| compound | symmetry | method | remark | formation enthalpy [eV per atom] |
|---|---|---|---|---|
| Ti$_3$C$_2$N | #164 | rev-vdW-DF2 | doubtful: it includes the strain energy of another functional's geometry | -1.33 |
| Mg$_2$TaO$_3$ | #12 | optB88-vdW | doubtful: it includes the strain energy of another functional's geometry | -2.33 |
| HfMoCu | #129 | TM | doubtful: the cell isn't fully relaxed | -0.15 |
| HgPbSn$_2$Te$_4$ | #10 | DFT-HSE06 | - | -0.25 |
| NaCu$_3$O$_2$ | #164 | DFT-HSE06 | doubtful: two programs disagree under PBEsol | -0.64 |
| Rb$_2$NaAgTiSe$_4$ | #21 | PET-MAD-S 1.6+D3(BJ) (machine-learned potential) | - | -1.24 |
| Hf$_3$Ti$_2$In | #65 | DFT (LDA) | - | -0.11 |
| W$_3$Ru | #71 | DFT-PBEsol | - | 0.16 |